Computed values

* clean Mo(110), p-toluidine adsorbed, 1.12 nm² surface unit cell: rev-vdW-DF2//r²SCAN+rVV10 (remark: this method missed its lab check on desorption) molecular adsorption energy (negative if bound) -3.23 eV
* clean W(110), 1-hexene adsorbed, 1.13 nm² surface unit cell: rev-vdW-DF2//r²SCAN+rVV10 (remark: this method missed its lab check on desorption) molecular adsorption energy (negative if bound) -2.09 eV
* OH-terminated amorphous Al2O3 (7.2 OH nm⁻²), isopropoxodimethylaluminium adsorbed on a full inhibitor layer of bis(dimethylamino)dimethylsilane (bound by SiMe2(NMe2)2 + H* → SiC4H12N* + C2H7N; 1.8 per nm²), less one molecule per cell,, 1.11 nm² surface unit cell: r²SCAN+rVV10 (remark: not checked against measurements; one patch of a glass that a learned potential made; the slab has a lower form) molecular adsorption energy (negative if bound) -2.52 eV
* amorphous WO3 with 4.1 OH per nm² (a model of tungsten's native oxide), bis(ethylcyclopentadienyl)ruthenium adsorbed on a full inhibitor layer of (dimethylamino)trimethylsilane (bound by SiMe3(NMe2) + H* → SiC3H9* + C2H7N; 2.7 per nm²), less one molecule per cell,, 1.46 nm² cell: optB88-vdW//r²SCAN+rVV10 (remark: not checked against measurements; one patch of a glass that a learned potential made) molecular adsorption energy (negative if bound) -1.18 eV